Calculated properties

formula  system  method  remark  log10 of net reaction events per site per second at 150 °C, disregarding competing reactions  log10 of net reaction events per site per second at 250 °C, disregarding competing reactions  log10 of net reaction events per site per second at 350 °C, disregarding competing reactions  log10 of net reaction events per site per second at 450 °C, disregarding competing reactions
amorphous HfO2 (6.7 OH per nm²) after chemisorption of molybdenocene dihydride (MoCp2H2) as O-MoH(C5H5)2* at O-H* sites with release of H2  reaction MoH(C5H5)2* + H2 → MoH2(C5H5)* + CpH, 1.19 nm² surface unit cell, gas-phase pressure of 10 Pa  transition-state theory on optB88-vdW//r²SCAN+rVV10  not checked against measurements; a lower path may exist; one patch of a glass that a learned potential made; the reference surface relaxed to a lower form; with estimated vibrations  -15.5  -11.8  -9.2  -7.3